| compound | space group | system | experiment | method | remark | result |
|---|---|---|---|---|---|---|
| CuGaSe2 | P4/mmm | +1.5% uniaxial strain along [001] | - | DFT (PBEsol) | - | density of states within about 0.2 eV of the Fermi energy 0.407 states/eV per atom; average vF 7.556 10⁵ m/s; total energy per atom referenced to zero strain 1.540 meV/atom |
| ZnMnS2 | Cm, no. 8 | - | - | LAK | - | magnetic moment 0.00 Bohr magnetons per atom |
| MoNaS3 | Pm-3m, no. 221 | 6 GPa | - | DFT (PBE) | - | density of states within about 0.2 eV of the Fermi energy 0.536 states/eV per atom |
| CrAsBr | P-6m2, no. 187 | at the lattice parameters of MoAsBr | - | rSCAN | - | magnetic moment 0.96 Bohr magnetons per atom |
| Al2PSb | R3m, no. 160 | (11-20) biaxial strain, ε = -0.8% | - | DFT (PBEsol) | - | theoretical smallest valence-to-conduction band gap at the same k-point 0.325 eV |
| W3GeSi5 | Cm, no. 8 | - | - | DFT (r2SCAN) | - | lattice parameter a 8.501 Å; length of lattice vector b 3.231 Å; c 9.705 Å; volumetric mass density 10.30 g/cc; mean distance to the closest neighbouring atom 2.596 Å; β angle of the conventional unit cell 112.3 deg |
| FeMnAs | P-62m, no. 189 | (10-10) biaxial strain, ε = +0.75% | - | DFT (PBE) | doubtful | density of states within about 0.2 eV of the Fermi energy 0.451 states/eV per atom; spin polarization near EF -25.63 % |
| Cr2O3 | R-3c, no. 167 | - | - | DFT (r2SCAN) | doubtful | reciprocal of the direction-averaged inverse hole effective mass 3.334 m0 |
| Fe6TeSe5 | R3, no. 146 | 2 GPa | - | RPBE | doubtful: the gap is so narrow that the bands may be crossed or inverted | theoretical smallest valence-to-conduction band gap at the same k-point 0.210 eV |
| FePdNi | Imm2 | - | - | BLYP | - | magnetic moment 1.29 Bohr magnetons per atom |
| NaLi4F5 | I4/mmm, no. 139 | - | - | DFT (PBEsol) | - | theoretical smallest valence-to-conduction band gap at the same k-point 7.824 eV |
| SnSi4Ge5 | R3m | -3% biaxial strain in the (0001) plane, other dimensions held | - | DFT (PBE) | - | density of states within about 0.2 eV of the Fermi energy 0.097 states/eV per atom; total energy per atom referenced to zero strain 22.98 meV/atom; mean in-plane normal stress in the tension-positive convention -5.536 GPa |
| ZnMg2O3 | P-3m1, no. 164 | +0.8% [0001] uniaxial strain | - | r2SCAN+D4 | - | lowest Γ-point phonon frequency excluding acoustic modes (imaginary reported as negative) 140.5 cm^-1; orientationally averaged electronic relative permittivity εr,∞ 3.453; directionally averaged long-wavelength refractive index 1.858; Δn (ne − no) -0.012 |
| Ag2PdAl | P3m1 | at 2.5 GPa | - | BLYP | doubtful | average vF 7.843 10⁵ m/s |
| TiNbPb2O6 | Pmm2, no. 25 | - | - | DFT (PBE) | - | ΔEf -2.14 eV atom⁻¹ |
| α-quartz SiO2 | P3221, no. 154 | (11-20) biaxial strain, ε = +1.5% | unstrained SiO2 (quartz, P3121): band gap = 9.0 eV (approximate) | HSE03 | - | theoretical E_gap 7.35 eV |
| Zr2LaNaO6 | Pmma, no. 51 | (010) biaxial strain, ε = +1.2% | - | DFT (r2SCAN) | - | total energy per atom referenced to zero strain 3.753 meV/atom; mean in-plane normal stress in the tension-positive convention 3.809 GPa |
| CuFeV4O12 | P-1 | +0.5% uniaxial strain along [100] | - | DFT (LDA) | - | maximum site-projected spin moment 3.391 μB; total energy per atom referenced to zero strain 0.003 meV/atom; longitudinal stress in uniaxial tension (+) or compression (−) 0.158 GPa |
| Ga2Sb4Te9 | - | nanosheet | - | RPBE | - | electron affinity χ 4.20 eV |
| VSe2 | P-3m1, no. 164 | (0001) biaxial strain, ε = +2.25% | - | HSEsol | - | maximum site-projected spin moment 1.415 μB |
| SnGe4Se5 | Cm, no. 8 | (001) biaxial strain, ε = -1% | - | MACE-MPA-0 (machine-learned potential) | - | volume 24.5 Å³ per atom |
| NiCoFe2 | P4/mmm, no. 123 | -0.75% [100] uniaxial strain | - | rev-vdW-DF2 | doubtful: it includes the strain energy of another functional's geometry | total energy per atom referenced to zero strain 0.572 meV/atom |
| AgLi2Sb | Cmcm, no. 63 | - | - | DFT (r2SCAN) | - | ΔEf -0.47 eV atom⁻¹ |
| zinc blende SiC | - | (111) biaxial strain, ε = -0.5% | unstrained SiC (3C, F-43m): band gap = 2.3 eV (indirect) | HSE06@PBE | - | theoretical E_gap 2.23 eV |